Calculated properties

According to hybrid DFT (HSE06), a single Ni atom adsorbed on a suspended 2H-WS₂ monolayer (remark: not checked against measurements) has a binding energy of the free neutral atom to the sheet (positive if bound) of 1.66 eV.
At the rev-vdW-DF2 level, isolated Sn adatom on an unsupported hBN monolayer (remark: not checked against measurements) shows a binding energy of the free neutral atom to the sheet (positive if bound) of 0.52 eV.